Calculations on Ta$_\text{Zr}$ in ordered Hf$_{0.5}$Zr$_{0.5}$N in P4/mmm, No. 123 (under -0.8% of biaxial strain in the (001) plane, 1 in 8) with revPBE (remark: doubtful) yield a D(E) averaged from about 0.4 eV below to about 0.4 eV above E$_{F}$ of 0.291 states/eV per atom. With DFT (r2SCAN), we obtain for a neutral Si vacancy in diamond cubic Si in Fd-3m (32-atom cell, from the pure elements) (remark: doubtful: it includes the strain energy of another functional's geometry) a formation energy E$_{f}$ of 4.13 eV. In the lab, Si (diamond, Fd-3m) shows a vacancy formation energy of 3.85 eV. With rev-vdW-DF2, we obtain for a two-dimensional structure of Ta$_{2}$Te in P4/nmm, No. 129 (1 layer) a D(E) averaged from about 0.2 eV below to about 0.2 eV above E$_{F}$ of 0.756 states/eV per atom. With DFT (PBEsol), we obtain for the (001) VCr$_{2}$O$_{6}$ surface in P4$_{2}$/mnm, No. 136 (17.1 Å film) a largest local magnetic moment (spin contribution) of 2.179 μ_B. Calculations on a two-dimensional structure of NbSSe in P$\bar{3}$m1, No. 164 (1 layer) with PBE+D3(BJ) yield a D(E) averaged from about 0.2 eV below to about 0.2 eV above E$_{F}$ of 0.904 states/eV per atom. Calculations on ordered Ta$_{0.5}$Nb$_{0.5}$N in C2, No. 5 with BLYP yield a D(E) averaged from about 0.4 eV below to about 0.4 eV above E$_{F}$ of 0.134 states/eV per atom. Calculations on S substituting for Br in Sr2BN2Br in R-3m (1 in 4) with DFT (PBEsol) yield a substitution energy of 2.15 eV. Calculations on Se$_\text{As}$ in ordered NbAs$_{0.5}$P$_{0.5}$ in Imm2, No. 44 (20% Se) with DFT (PBEsol) yield a D(E) averaged from about 0.4 eV below to about 0.4 eV above E$_{F}$ of 0.274 states/eV per atom. With AM05, we obtain for WAlN$_{2}$ in Cm, No. 8 a D(E) averaged from about 0.4 eV below to about 0.4 eV above E$_{F}$ of 0.198 states/eV per atom. With hybrid DFT (HSE06), we obtain for a two-dimensional structure of Ge$_{4}$H (with Br for the outermost H) a conduction band minimum below the vacuum level of 4.91 eV. With WC, we obtain for NaLiZn3Te4 in P-43m an electron effective mass of 0.11 m0. Calculations on V$_\text{Pb}^{0}$ in orthorhombic BaPbO$_{3}$ (30-atom cell) with DFT (PBEsol) yield a total spin moment per cell of 4 μ_B and a largest local magnetic moment (spin contribution) of 0.469 μ_B. Calculations on ordered Sn$_{0.25}$Ge$_{0.25}$Si$_{0.5}$O$_{2}$ in Pmmm, No. 47 with rigid-ion Morse (force field) yield an average volume per atom of 9.5 Å³/atom. With DFT (PBEsol), we obtain for the (010) In$_{3}$AsSb$_{2}$ surface in Imm2, No. 44 (13.5 Å film) a specific surface energy of 0.45 J m-2. With MACE-MPA-0 (machine-learned potential), we obtain for CoTaNbO6 in Cm a highest Γ-point phonon frequency of the simulation cell of 836.4 cm⁻¹. Calculations on Pb$_{3}$Ti$_{2}$SnO$_{9}$ in Pm, No. 6 with DFT (PBEsol) yield a theoretical width of the largest electronic gap close to E$_{F}$ of 2.175 eV and a theoretical HOMO-LUMO energy gap ΔE$_{HL}$ of 2.175 eV.